Calculated properties

According to DFT (PBEsol), manganese gallium aluminum boride (Mn4GaAlB4) (Cmmm) (+2% biaxial strain in the (010) plane) has a density of states within about 0.2 eV of the Fermi level of 0.639 states/eV per atom, a spin polarisation near the Fermi level of 45.37 %, a largest spin moment on one atom of 0.391 μB and a mean in-plane stress, positive in tension of 7.774 GPa.
According to rev-vdW-DF2, tin cadmium oxide (SnCdO2) (Cm) (remark: doubtful) has a density of states within about 0.2 eV of the Fermi level of 0.015 states/eV per atom.
At the SCAN level, InScPI (P4mm) (remark: doubtful) shows a density of states within about 0.2 eV of the Fermi level of 0.065 states/eV per atom.
At the r2SCAN meta-GGA level, Pb2CGe (P3m1) shows a density of states within about 0.2 eV of the Fermi level of 0.391 states/eV per atom.
According to DFT (PBEsol), tantalum silicide (Ta3Si5) (P4/mmm) has a density of states within about 0.2 eV of the Fermi level of 0.769 states/eV per atom.
According to LAK, ordered Ta0.75Nb0.25C (Cmmm) has a density of states within about 0.2 eV of the Fermi level of 0.300 states/eV per atom.
According to r2SCAN meta-GGA, titanium tantalum carbide (TiTaC2) (P4/mmm) has a density of states within about 0.2 eV of the Fermi level of 0.282 states/eV per atom and a mean Fermi velocity of 7.272 10⁵ m/s.
Experiment gives Ni3Fe (Cu3Au type, Pm-3m) an ordered moment of 2.97 μB (for Fe, ordered, neutron diffraction). At the revPBE level, the Ni-Fe compound Ni3Fe (I4/mmm) shows a density of states within about 0.2 eV of the Fermi level of 0.962 states/eV per atom, a mean Fermi velocity of 2.444 10⁵ m/s, a spin polarisation near the Fermi level of -68.57 % and a largest spin moment on one atom of 2.745 μB.
According to DFT-LDA, TiNb3Co4 (P4/mmm) (+1% biaxial strain in the (001) plane) has a density of states within about 0.2 eV of the Fermi level of 1.655 states/eV per atom, a spin polarisation near the Fermi level of -6.27 % and a largest spin moment on one atom of 0.208 μB.
According to DFT (PBEsol), the Fe-Co-Mn compound Fe3Co2Mn (P-3m1) has a density of states within about 0.2 eV of the Fermi level of 1.007 states/eV per atom, a spin polarisation near the Fermi level of 28.15 % and a largest spin moment on one atom of 2.545 μB.
At the DFT (PBE) level, Ag3Sb (Pmmn) (+1% biaxial strain in the (010) plane) shows a density of states within about 0.2 eV of the Fermi level of 0.248 states/eV per atom, an energy relative to the unstrained cell of 1.140 meV/atom and a mean in-plane stress, positive in tension of 0.942 GPa.
According to DFT (PBE), hexagonal close-packed rhenium has a density of states within about 0.2 eV of the Fermi level of 0.850 states/eV per atom and a mean Fermi velocity of 5.511 10⁵ m/s.
According to rev-vdW-DF2, GaGe2InTe5 (P3m1) (+2% biaxial strain in the (0001) plane) (remark: doubtful: the k-mesh, or the interpolation on it, may be too coarse) has a density of states within about 0.2 eV of the Fermi level of 0.371 states/eV per atom.
At the DFT (PBEsol) level, ordered FeS0.25Te0.75 (Pmm2) shows a density of states within about 0.2 eV of the Fermi level of 0.729 states/eV per atom, a spin polarisation near the Fermi level of -17.16 % and a largest spin moment on one atom of 1.993 μB.
According to DFT-LDA, lanthanum silver antimonide (LaAgSb2) (P4/nmm) (+2.4% biaxial strain in the (100) plane) has a density of states within about 0.2 eV of the Fermi level of 0.225 states/eV per atom.
At the TPSS level, ordered Sn0.125Ge0.875 (Cm) (+6.75% shear strain between [010] and [100]) shows a density of states within about 0.2 eV of the Fermi level of 0.050 states/eV per atom, an energy relative to the unstrained cell of 11.67 meV/atom and a shear stress of 2.172 GPa.
At the DFT (PBEsol) level, titanium monocarbide (TiC) (P6_3mc) shows a density of states within about 0.2 eV of the Fermi level of 0.127 states/eV per atom.
At the DFT (PBEsol) level, CNNb2 (P4/nmm) (+4.5% uniaxial strain along [001]) shows a density of states within about 0.2 eV of the Fermi level of 0.476 states/eV per atom.
According to optB88-vdW, ordered Si0.5Ge0.5 (P6_3/mmc) has a density of states within about 0.2 eV of the Fermi level of 0.391 states/eV per atom, a mean Fermi velocity of 11.10 10⁵ m/s, a shear modulus (Hill average) of 23.21 GPa, a Young's modulus (Hill average) of 61.66 GPa and an energy relative to the P3m1 structure of 410.5 meV/atom.
At the DFT (PBEsol) level, the Mn-Fe-Co-Pt compound MnFeCo3Pt3 (P4mm) shows a density of states within about 0.2 eV of the Fermi level of 1.018 states/eV per atom, a spin polarisation near the Fermi level of -36.66 % and a largest spin moment on one atom of 3.345 μB.
At the rev-vdW-DF2 level, tantalum vanadium carbide (Ta3VC4) (Pm-3m) shows a density of states within about 0.2 eV of the Fermi level of 0.439 states/eV per atom.
According to AM05, the Pd-Au-Sn compound Pd3Au3Sn2 (R-3m) (on the lattice of Co3Au3Sn2) has a density of states within about 0.2 eV of the Fermi level of 0.343 states/eV per atom.
At the DFT (PBEsol) level, LaZn2 (P6/mmm) (at 4 GPa) shows a density of states within about 0.2 eV of the Fermi level of 0.704 states/eV per atom and a mean Fermi velocity of 4.611 10⁵ m/s.
According to r2SCAN meta-GGA, the Ru-Ni compound Ru2Ni (P6_3/mmc) has a density of states within about 0.2 eV of the Fermi level of 1.057 states/eV per atom.